Simulation summary

## Ru(0001), with a quarter layer of O in hcp hollows (2×2), C atom (bonded to 2 H, N and C; one of 2 alike) of intact adsorbed SiMe3(NEt2), coverage 0.99 per nm²
r2SCAN on r2SCAN+rVV10 geometries results
atoms-in-molecules (AIM) charge on C in the ground state: 0.41 e
Bader atomic charge q(C) in the core-hole final state, hole charge counted: -0.74 e
Bader electron gain ΔN of the adsorbate in response to core ionization (overestimates the transferred charge): 0.31
full span of initial-state C 1s XPS shifts within the set of like atoms (highest − lowest): 0.21 eV

## Ti-site co-substituted SrTiO3 perovskite (1 In + 1 Ta, 4-f.u. cell), lowest-energy configuration found, zero stress, space group P1, pseudocubic axes with a ≤ b ≤ c
PBEsol on r2SCAN+rVV10 geometries results
remark: not checked against measurements
a-axis Born effective charge averaged over the In atoms: 3.92 e
average Z*bb(In): 3.92 e
mean Z*cc(In): 4.20 e
a-axis Born effective charge averaged over the Ta atoms: 6.56 e
average Z*bb(Ta): 6.56 e
mean Z*cc(Ta): 7.83 e